formula; space group; case; theory; result
Mo₂PtAl₉; R3; neutral vacant Mo site (Va_Mo) (next to 12 Al), supercell of 48 atoms; r2SCAN+D3(BJ)-ATM; average DOS within approximately ±0.4 eV of the Fermi level 0.418 states/eV per atom
SrPb2Te2Se; C2/m; -; HSE06; "mean Te–neighbor distance (6 nearest neighbors) 3.261 Å; mean Se–neighbor distance (6 nearest neighbors) 3.179 Å"